According to DFT-r2SCAN, SrAu2Al2(100) surface [P4/nmm] (film thickness 6.7 Å) has an average nearest-neighbor distance of 2.702 Å, a height difference between the highest and lowest nuclei in the film of 4.793 Å and a shortest nearest-neighbor distance of 2.501 Å.
According to DFT-r2SCAN, the (110) surface of Ni5In3Sn2 [Cmcm] (7.9 Å film) has an average nearest-neighbor distance of 2.496 Å, a height difference between the highest and lowest nuclei in the film of 7.301 Å and a shortest nearest-neighbor distance of 2.372 Å.
According to DFT-PBEsol, MgAgAs-type ErAuSn(110) surface (film thickness 4.7 Å) has an average nearest-neighbor distance of 2.800 Å, a height difference between the highest and lowest nuclei in the film of 2.507 Å and a shortest nearest-neighbor distance of 2.790 Å.
According to DFT-PBEsol, a (11-20)-oriented film of LaIrZn (t ≈ 11 Å, outermost Ir atoms replaced with Co) has an average nearest-neighbor distance of 2.589 Å, a vertical height h between the lowest and highest atoms of 8.750 Å and a nearest-neighbour separation between a substitutional atom and the host film of 2.285 Å.
At the DFT-r2SCAN level, MgPbSSe(11-20) surface [P-6m2] (film thickness 5.9 Å) shows an average nearest-neighbor distance of 2.630 Å, a height difference between the highest and lowest nuclei in the film of 4.245 Å and a shortest nearest-neighbor distance of 2.423 Å.
At the DFT-r2SCAN level, the (100) surface of CoGa2 [I4/mmm] (5.9 Å film) shows an average nearest-neighbor distance of 2.386 Å, a height difference between the highest and lowest nuclei in the film of 4.671 Å and a shortest nearest-neighbor distance of 2.331 Å.
According to DFT-r2SCAN, Ti5Pd3(110) surface [P4/mmm] (film thickness 6.1 Å) has an average nearest-neighbor distance of 2.653 Å, a height difference between the highest and lowest nuclei in the film of 4.266 Å and a shortest nearest-neighbor distance of 2.610 Å.
According to DFT-r2SCAN, PdTe5(100) surface [P2/m] (film thickness 15.3 Å) has an average nearest-neighbor distance of 2.761 Å, a height difference between the highest and lowest nuclei in the film of 13.65 Å and a shortest nearest-neighbor distance of 2.669 Å.